## YCl2F [Immm]
r2SCAN+rVV10 results
a-axis hole mass mh,a: 1.9 m_0
c-axis hole effective mass: 2.1 m_0
hole effective mass along the b axis: 13 m_0

## rhombohedral Tb3YS6 [#148]
r2SCAN+rVV10 results
basal-plane hole effective mass: 1.0 m_0
c-axis hole effective mass: 2.0 m_0